SrBiPtO6 (P312)
functional: DFT-r2SCAN
R at λ = 450 nm: 18 %
R at λ = 550 nm: 17 %
R at λ = 633 nm: 13 %
R at λ = 650 nm: 13 %

AuIr2Te4 (Fd-3m)
functional: r2SCAN+rVV10
R at λ = 450 nm: 43 %
R at λ = 550 nm: 38 %
R at λ = 633 nm: 46 %
R at λ = 650 nm: 45 %

Sc5Ni4Au (P4/mmm)
functional: DFT-r2SCAN
R at λ = 450 nm: 35 %
R at λ = 550 nm: 32 %
R at λ = 633 nm: 39 %
R at λ = 650 nm: 42 %

Mg12CuIn3 (P4/mmm)
functional: DFT-r2SCAN
R at λ = 450 nm: 83 %
R at λ = 550 nm: 82 %
R at λ = 633 nm: 86 %
R at λ = 650 nm: 87 %